| Crystal | Space group | System | experiment | Functional | Remark | Result |
|---|---|---|---|---|---|---|
| Cr3O4 | Fd-3m | at 8 GPa | - | r²SCAN+rVV10 | - | density of states within about 0.4 eV of the Fermi level 0.327 states/eV per atom; spin polarisation near the Fermi level -100 %; largest spin moment on one atom 3.360 μB |
| Zr4Hf3N7 | C2/m, no. 12 | +3% (001) biaxial strain | - | WC | - | density of states within about 0.4 eV of the Fermi level 0.307 states/eV per atom |
| ZrWN2 | P-6, no. 174 | -2% (0001) biaxial strain | - | DFT-PBE | - | density of states within about 0.4 eV of the Fermi level 0.162 states/eV per atom; energy relative to the unstrained cell 18.09 meV/atom; mean in-plane stress, positive in tension -12.18 GPa |
| TaNbN2 | P-6, no. 174 | - | - | DFT-PBE | - | density of states within about 0.4 eV of the Fermi level 0.124 states/eV per atom |
| ThGa12 | Fm-3m | - | - | DFT (LDA) | - | density of states within about 0.4 eV of the Fermi level 0.407 states/eV per atom |
| SnSi11 | C222, no. 21 | - | - | DFT-PBEsol | - | density of states within about 0.4 eV of the Fermi level 0.364 states/eV per atom |
| MnBiO4 | Cmcm | - | - | DFT (LDA) | - | density of states within about 0.4 eV of the Fermi level 0.461 states/eV per atom |
| pyrite-type PdAs2 | - | - | - | DFT-r2SCAN | - | density of states within about 0.4 eV of the Fermi level 0.203 states/eV per atom; shear modulus (Hill average) 64.94 GPa; Young's modulus (Hill average) 165.8 GPa; elastic constant C11 254.9 GPa; elastic constant C12 58.00 GPa; elastic constant C44 48.87 GPa |
| Al4Hf3C6 | R-3m, no. 166 | -0.75% (0001) biaxial strain | - | DFT-PBEsol | doubtful: the k-mesh, or the interpolation on it, may be too coarse | density of states within about 0.4 eV of the Fermi level 0.140 states/eV per atom |
| SiSe2 | P63/mmc | - | - | DFT-PBE | doubtful | density of states within about 0.4 eV of the Fermi level 0.807 states/eV per atom |
| NbMnB4 | Pmmm, no. 47 | - | - | LDA (VWN) | - | density of states within about 0.4 eV of the Fermi level 0.413 states/eV per atom; largest spin moment on one atom 1.846 μB |
| Si6CGe5 | P3m1, no. 156 | +3% (0001) biaxial strain | - | DFT (LDA) | - | density of states within about 0.4 eV of the Fermi level 0.078 states/eV per atom |
| MnZn3 | P4/mmm, no. 123 | +1.6% (001) biaxial strain | unstrained MnZn3 (α): ordered moment 2.5 μB (for Mn, neutron diffraction) | DFT-PBE | - | density of states within about 0.4 eV of the Fermi level 0.409 states/eV per atom; largest spin moment on one atom 2.777 μB |
| Hf2WTaO8 | Cmmm, no. 65 | biaxially strained by -3% in the (001) plane, cell otherwise fixed | - | DFT (LDA) | - | density of states within about 0.4 eV of the Fermi level 0.496 states/eV per atom; mean in-plane stress, positive in tension -19.60 GPa |
| La2Pd2ZnSn | Pc, no. 7 | +2.4% (100) biaxial strain | - | DFT-PBEsol | - | density of states within about 0.4 eV of the Fermi level 0.665 states/eV per atom; energy relative to the unstrained cell 0.812 meV/atom; mean in-plane stress, positive in tension 0.197 GPa |
| Ta3AlC2 MAX phase | - | +2% strain along the [1-100] axis, no transverse cell relaxation | - | DFT-PBE | - | density of states within about 0.4 eV of the Fermi level 0.233 states/eV per atom; energy relative to the unstrained cell 7.213 meV/atom; uniaxial stress, positive in tension 8.317 GPa |
| Zr5CuSn3 | P63/mcm | +3% uniaxial strain along [0001] | - | r²SCAN+rVV10 | - | density of states within about 0.4 eV of the Fermi level 0.770 states/eV per atom |
| Cu2OSe | P3m1, no. 156 | - | - | DFT-PBEsol | - | density of states within about 0.4 eV of the Fermi level 0.456 states/eV per atom |
| Mo3AlC2 MAX phase | - | +1.2% (0001) biaxial strain | - | DFT-PBEsol | - | density of states within about 0.4 eV of the Fermi level 0.711 states/eV per atom; energy relative to the unstrained cell 4.277 meV/atom; mean in-plane stress, positive in tension 4.572 GPa |
| ZrTi3Si8 | Amm2, no. 38 | +1.5% axial strain in the [100] direction | - | rev-vdW-DF2 | doubtful: the average over energy may be far from the value at the Fermi level itself, and can even change the other way | density of states within about 0.4 eV of the Fermi level 0.293 states/eV per atom |
| W2MoSe9 | P-3m1, no. 164 | - | - | DFT-PBEsol | - | density of states within about 0.4 eV of the Fermi level 0.749 states/eV per atom |
| MnFe2CoNi8 | C2/m, no. 12 | -1% axial strain in the [100] direction | - | DFT-PBEsol | - | density of states within about 0.4 eV of the Fermi level 0.893 states/eV per atom; spin polarisation near the Fermi level -35.60 %; largest spin moment on one atom 3.087 μB |
| TaWSe4 | P-3m1, no. 164 | - | - | PBE+D3(BJ) | - | density of states within about 0.4 eV of the Fermi level 0.352 states/eV per atom |
| Ta3Ti2WN6 | P3 | - | - | rSCAN | - | density of states within about 0.4 eV of the Fermi level 0.138 states/eV per atom |
| In4B4As3Sb5 | Pmm2, no. 25 | +1.5% axial strain in the [100] direction | - | DFT-r2SCAN | - | density of states within about 0.4 eV of the Fermi level 0.144 states/eV per atom; energy relative to the unstrained cell 1.170 meV/atom; uniaxial stress, positive in tension 1.122 GPa |
| ReSeO6 | P6/mmm, no. 191 | at a pressure of 1.5 GPa | - | DFT (LDA) | doubtful | density of states within about 0.4 eV of the Fermi level 0.202 states/eV per atom |
| HfZrC2 | Cm | - | - | DFT-PBEsol | - | density of states within about 0.4 eV of the Fermi level 0.150 states/eV per atom |
| ZrVSi4 | P2/c, no. 13 | - | - | AM05 | - | density of states within about 0.4 eV of the Fermi level 0.370 states/eV per atom |
| Ta2NbCN2 | Cm | Cm order with 67% unlike pairs | - | DFT-r2SCAN | - | density of states within about 0.4 eV of the Fermi level 0.220 states/eV per atom |
| Ti5CoSb2 | I4/mcm, no. 140 | -1.5% (100) biaxial strain | - | DFT-PBE | - | density of states within about 0.4 eV of the Fermi level 1.249 states/eV per atom; energy relative to the unstrained cell 4.994 meV/atom; mean in-plane stress, positive in tension -3.273 GPa |
| Ti4Co7Ge6 | Im-3m | - | - | DFT (LDA) | doubtful | density of states within about 0.4 eV of the Fermi level 0.650 states/eV per atom |
| RuCo2NiSi8 | R3m, no. 160 | -3% strain along the [1-100] axis, no transverse cell relaxation | - | DFT-PBE | - | density of states within about 0.4 eV of the Fermi level 0.309 states/eV per atom; energy relative to the unstrained cell 10.11 meV/atom; uniaxial stress, positive in tension -8.025 GPa |